DFT results

With optB88-vdW//rev-vdW-DF2, we obtain for O₃ on CH₂CHCH₂/Rh(111) at a precoverage of 3.0 CH₂CHCH₂/nm² (lateral cell area: 1.01 nm²) (remark: the same calculation in rev-vdW-DF2 missed its lab check on clean surfaces; includes a transfer of charge that depends on the cell, and is probably overstated; an adsorbed state may be short-lived; only a state on top of the layer, and a chemisorbed one may have been missed; it may split as it lands) an adsorption energy (negative if bound) of -0.99 eV.
With rev-vdW-DF2//r²SCAN+rVV10, we obtain for Hf(NEt2)4 adsorbed on amorphous SiO2 with 4.1 Si-CH3 per nm² (molecularly adsorbed at 0.34 per nm²) (remark: not checked against measurements; one small patch, and a learned potential made the glass) an adsorption energy (negative if bound) of -0.69 eV.
Calculations on CoCp(CO)2 adsorbed on bare Ge(100), with buckled dimers (p(2×2)) (molecularly adsorbed at 0.78 per nm²) with r²SCAN+rVV10 (remark: this method missed its lab check) yield an adsorption energy (negative if bound) of -1.32 eV.
With r²SCAN+rVV10//rev-vdW-DF2, we obtain for SiCl₂(CH₃)₂ on Cu(111) (remark: the same calculation in rev-vdW-DF2 missed its lab check) an adsorption energy (negative if bound) of -0.55 eV and a formation energy (against CH4(g), SiH4(g), HCl(g) and H2(g)) of -2.05 eV.